First-principles data

monoclinic SrP₃ in C2/m was studied in DFT-r2SCAN, where its average Bader charge of Sr equals 1.47 e and its average Bader charge of P equals -0.49 e.

Within DFT-r2SCAN, LaHfAs2 in R-3m is found to have a λ at the reflectance dip of 400 nm and a reflectivity at the dip of 36 %.